Crystal & System & Theory & QTAIM charge of the reacting Co atom at the transition state [e] & QTAIM charge of the reacting Mo atom at the transition state [e] & QTAIM charge of the reacting Cl atom at the transition state [e] \\
\hline
clean cobalt (0001) surface & reaction MoCl5 → MoCl4* + Cl* at a full inhibitor layer of acetylacetone (enol) (bound by Hacac → C5H7O2* + ½ H2; 2.7 per nm²), less one molecule per cell,, lateral cell area: 1.47 nm² & r2SCAN+rVV10 & 0.15 & 1.35 & -0.60 \\